When TiNb₃Mo₄ (space group Pmmm, #47) is calculated with PBEsol+DMFT, the largest lasting moment of a d shell in the paramagnet is 0.137 μB and the largest instantaneous moment of a d shell is 1.766 μB.
When the (101) Fe₂Si surface (space group P4/mmm, #123) (10.5 Å thin film) is calculated with PBEsol+DMFT, the largest lasting moment of a d shell in the paramagnet is 2.263 μB and the largest instantaneous moment of a d shell is 2.607 μB.
When a slab model of the (001) surface of Ru₂Co₃ (film thickness ~13 Å, {110}-oriented with respect to the parent cubic axes, Ir in place of the outermost Ru) is calculated with PBEsol+DMFT, the largest lasting moment of a d shell in the paramagnet is 0.697 μB, the largest instantaneous moment of a d shell is 1.610 μB and the mass enhancement of the quasiparticles is 1.831.
We ran PBEsol+DMFT on body-centered cubic Nb and found that its largest lasting moment of a d shell in the paramagnet is 0.169 μB, its largest instantaneous moment of a d shell is 1.746 μB and its mass enhancement of the quasiparticles is 1.125.
When Fe substituting for Al (3-fold site) in D011 NiAl₃ (with 8.33% iron) is calculated with PBEsol+DMFT, the largest lasting moment of a d shell in the paramagnet is 0.268 μB and the largest instantaneous moment of a d shell is 1.660 μB.
We ran PBEsol+DMFT on the (110) MnFe₂Ni surface (space group P4mm, #99) (5.2 Å thin film) and found that its largest lasting moment of a d shell in the paramagnet is 3.753 μB and its largest instantaneous moment of a d shell is 3.859 μB.
When a slab model of the (101) surface of CoIn₂ (ca. 8 Å thick, outermost cobalt exchanged for iridium) is calculated with PBEsol+DMFT, the largest lasting moment of a d shell in the paramagnet is 0.344 μB, the largest instantaneous moment of a d shell is 1.432 μB and the mass enhancement of the quasiparticles is 1.335.
When the (100) PrTiGe surface (space group P4/nmm, #129) (8.0 Å thin film) is calculated with PBEsol+DMFT, the largest lasting moment of a d shell in the paramagnet is 0.430 μB, the largest instantaneous moment of a d shell is 1.701 μB and the mass enhancement of the quasiparticles is 1.253.
When K2NiF4-type Sr₂CrO₄ is calculated with PBEsol+DMFT, the largest lasting moment of a d shell in the paramagnet is 1.805 μB, the largest instantaneous moment of a d shell is 2.303 μB and the mass enhancement of the quasiparticles is 3.498.
We ran PBEsol+DMFT on PdAsO₄ (space group I4₁md, #109) and found that its largest lasting moment of a d shell in the paramagnet is 0.453 μB, its largest instantaneous moment of a d shell is 1.209 μB and its mass enhancement of the quasiparticles is 1.729.
We ran PBEsol+DMFT on the (010) Sc₃Ir₂Co surface (space group Cmmm, #65) (20.1 Å thin film) and found that its largest lasting moment of a d shell in the paramagnet is 0.818 μB, its largest instantaneous moment of a d shell is 1.554 μB and its mass enhancement of the quasiparticles is 1.487.
When the (100) Zr₂TiSi₂ surface (space group P4/mbm, #127) (3.4 Å thin film) is calculated with PBEsol+DMFT, the largest lasting moment of a d shell in the paramagnet is 0.979 μB, the largest instantaneous moment of a d shell is 1.829 μB and the mass enhancement of the quasiparticles is 1.564.
We ran PBEsol+DMFT on a neutral Pd vacancy (next to 4 Nb and 8 Pd) in NbPd₆Zn (space group P4/mmm, #123) (32 atoms per supercell) and found that its largest lasting moment of a d shell in the paramagnet is 0.055 μB and its largest instantaneous moment of a d shell is 1.738 μB.
When the (001) Rh₂Zn surface (space group I4/mmm, #139) (5.5 Å thin film) is calculated with PBEsol+DMFT, the largest lasting moment of a d shell in the paramagnet is 0.366 μB, the largest instantaneous moment of a d shell is 1.228 μB and the mass enhancement of the quasiparticles is 1.544.
We ran PBEsol+DMFT on a sheet of CrSeI (space group Pmmn) (1 layer) and found that its largest lasting moment of a d shell in the paramagnet is 3.276 μB and its largest instantaneous moment of a d shell is 3.473 μB.
We ran PBEsol+DMFT on Ru substituting for Co in Co2FeSi (space group Fm-3m) (1 in 16) and found that its largest lasting moment of a d shell in the paramagnet is 2.497 μB and its largest instantaneous moment of a d shell is 2.711 μB.
When FeSeO (space group P21/c) is calculated with PBEsol+DMFT, the largest lasting moment of a d shell in the paramagnet is 0.054 μB and the largest instantaneous moment of a d shell is 1.428 μB.
When HfFeRhAl (space group F4̄3m, #216) is calculated with PBEsol+DMFT, the largest lasting moment of a d shell in the paramagnet is 0.052 μB and the largest instantaneous moment of a d shell is 1.630 μB.
When Ta₂Mn₃Si (space group P6₃/mmc, #194) is calculated with PBEsol+DMFT, the largest lasting moment of a d shell in the paramagnet is 0.898 μB, the largest instantaneous moment of a d shell is 2.129 μB and the mass enhancement of the quasiparticles is 2.029.
When the (101̄1) FeNi₆ surface (space group R3̄, #148) (12.3 Å thin film) is calculated with PBEsol+DMFT, the largest lasting moment of a d shell in the paramagnet is 2.587 μB and the largest instantaneous moment of a d shell is 2.782 μB.
When CaRu₂Ga₃ (space group Cmcm, #63) is calculated with PBEsol+DMFT, the largest lasting moment of a d shell in the paramagnet is 0.093 μB, the largest instantaneous moment of a d shell is 1.440 μB and the mass enhancement of the quasiparticles is 1.124.
When Mn2CuAs2O8 (space group P-1) is calculated with PBEsol+DMFT, the largest lasting moment of a d shell in the paramagnet is 4.848 μB and the largest instantaneous moment of a d shell is 4.863 μB.
We ran PBEsol+DMFT on a neutral B vacancy (3-fold site) in MoMn₂B₄ (space group Immm, #71) (35 atoms per supercell) and found that its largest lasting moment of a d shell in the paramagnet is 1.669 μB and its largest instantaneous moment of a d shell is 2.456 μB.
We ran PBEsol+DMFT on Cr substituting for W in Ta₂WMn (space group Fm3̄m, #225) (with 25% chromium) and found that its largest lasting moment of a d shell in the paramagnet is 0.416 μB and its largest instantaneous moment of a d shell is 2.045 μB.